When a V_Tl^0 center in Tl3BO3 (space group No. 176) (28-atom cell) is calculated with r2SCAN+rVV10 (remark: doubtful), the net spin moment of the cell is 0.335 μB and the largest spin moment on one atom is 0.023 μB. We ran GGA-PBEsol on As substituting for Ti in Sn2TiO4 (space group P42/mbc) (1 in 4) (remark: doubtful: the k-mesh, or the interpolation on it, may be too coarse) and found that its net spin moment of the cell is 0.500 μB and its largest spin moment on one atom is 0.147 μB. When a Ga_Mg center in wurtzite-stannite MgCu2SiS4 (1 in 4) is calculated with PBEsol+U, the net spin moment of the cell is 0.923 μB and the largest spin moment on one atom is 0.244 μB. When a Zn_Si center (6-fold site) in benitoite-type BaSi4O9 (1 in 8) is calculated with GGA-PBEsol, the net spin moment of the cell is 1.991 μB and the largest spin moment on one atom is 0.221 μB. When a Ta_Hf center in K2PtCl6-type Rb2HfCl6 (1 in 4) is calculated with r2SCAN+D3(BJ)-ATM, the net spin moment of the cell is 1 μB and the largest spin moment on one atom is 0.640 μB. When a V_Cd^0 center (next to 3 S and 1 Se) in CdZn2S2Se (space group No. 8) (36-atom cell) is calculated with r²SCAN (remark: doubtful: the moment doesn't fit the electron count, so bands are partly filled on this k-mesh), the net spin moment of the cell is 0.625 μB and the largest spin moment on one atom is 0.102 μB. We ran r2SCAN+rVV10 on a V_Te^0 center in CsCrTe2 (space group No. 166) (28-atom cell) and found that its net spin moment of the cell is 23 μB and its largest spin moment on one atom is 3.715 μB. We ran mBJ on a Ga_Ti center in lithium niobate-type MgTiO3 (1 in 8) and found that its net spin moment of the cell is 1 μB and its largest spin moment on one atom is 0.282 μB. We ran GGA-PBEsol on Pd substituting for Si in orthorhombic ZnSiN2 (space group Pna21) (1 in 8) and found that its net spin moment of the cell is 2 μB and its largest spin moment on one atom is 0.636 μB. When a S_Br center (site 1 of 3) in CsInBr3 (space group No. 2) (1 in 18) is calculated with GGA-PBEsol, the net spin moment of the cell is 1 μB and the largest spin moment on one atom is 0.260 μB. We ran r2SCAN+D3(BJ)-ATM on a V_F^0 center in NaBiF6 (space group No. 148) (32-atom cell) and found that its net spin moment of the cell is 1 μB and its largest spin moment on one atom is 0.167 μB. We ran GGA-PBEsol on a Fe_Cu center in MnCuGa (space group No. 194) (1 in 12) (remark: doubtful) and found that its net spin moment of the cell is 34.64 μB. We ran GGA-PBEsol on a Hf_Nb center (6-fold site) in Ba2Nb2O7 (space group No. 36) (1 in 8) (remark: doubtful: it relaxed to a cell whose proportions differ from the given one's by over 8%) and found that its net spin moment of the cell is 1 μB and its largest spin moment on one atom is 0.336 μB. When a Sc_Sr center in Sr2OsO6 (space group No. 147) (1 in 6) is calculated with GGA-PBEsol, the net spin moment of the cell is 0.999 μB and the largest spin moment on one atom is 0.204 μB. When an As_C center in RbAgC2 (space group No. 123) (1 in 16) is calculated with r²SCAN, the net spin moment of the cell is 1 μB and the largest spin moment on one atom is 0.390 μB. When a Mg_Tl center in TlCl (space group No. 225) (1 in 16) is calculated with r²SCAN (remark: doubtful), the net spin moment of the cell is 0.294 μB and the largest spin moment on one atom is 0.010 μB.